r2SCAN meta-GGA predicts that CrB-type SrSi (Cmcm) has a density of 3.47 g/cm³, an energy above competing phases of -50 meV/atom, a cohesive energy of 3.78 eV/atom and a states at Fermi level of 0.28 per eV per atom. When it is measured, the density is 3.47 g/cm³ (CrB type (CaSi isotype), single crystal, X-ray density).
r2SCAN+rVV10 gives HgCd2Se3 (Cc) a density of 6.41 g/cm³, an energy above competing phases of 12 meV/atom and a cohesive energy of 2.47 eV/atom.
r2SCAN meta-GGA predicts that NaMgSb (P4/nmm) has a density of 3.41 g/cm³, an energy above competing phases of -118 meV/atom and a cohesive energy of 2.44 eV/atom.
r2SCAN+rVV10 predicts that CrPTe3 (C2/m) has a density of 5.65 g/cm³, an energy above competing phases of 84 meV/atom and a cohesive energy of 3.13 eV/atom.